First-principles data

The (112̄0) face of AlIn₂NAs₂ (space group #156) (3.9 Å thick layer) was studied in r2SCAN+D3(BJ)-ATM, where its electron affinity equals 3.66 eV.
The (100) face of CuScSSe (space group #12) (12.4 Å thick layer) was studied in r2SCAN+D3(BJ), where its electron affinity equals 3.95 eV.